Computed values

We ran MACE-MPA-0 (machine-learned potential) on W3CrMn8 (P3m1) and found that its lowest optical phonon at the zone centre (negative if imaginary) is 62.64 cm⁻¹.
We ran DFT (r2SCAN) on GeSiO4 (I41md) (+1.5% biaxial strain in the (001) plane) and found that its lowest optical phonon at the zone centre (negative if imaginary) is 203.8 cm⁻¹, its mean electronic relative permittivity is 3.619, its long-wavelength refractive index (mean over directions) is 1.902 and its birefringence (extraordinary less ordinary index) is 0.061.
We ran EAM (force field) on the Pd-Cu compound PdCu4 (Immm) and found that its lowest optical phonon at the zone centre (negative if imaginary) is 68.22 cm⁻¹.
When Au2CuSn4 (C2/m) is calculated with PET-OMAD-S (machine-learned potential), the lowest optical phonon at the zone centre (negative if imaginary) is 31.92 cm⁻¹.
When Ta4Co3 (P6/mmm) is calculated with EAM (force field), the lowest optical phonon at the zone centre (negative if imaginary) is 74.39 cm⁻¹.
We ran DFT-PBEsol on HgCdSTe (R3m) (-1% biaxial strain in the (0001) plane) and found that its lowest optical phonon at the zone centre (negative if imaginary) is 24.00 cm⁻¹.
We ran MACE-MPA-0 (machine-learned potential) on Pb2Cd2HgSe5 (Cm) and found that its lowest optical phonon at the zone centre (negative if imaginary) is 16.95 cm⁻¹.
When an ultrathin sheet of tungsten sulfide WS2 (+0.5% biaxial strain in its plane) is calculated with WC, the lowest optical phonon at the zone centre (negative if imaginary) is 291.3 cm⁻¹.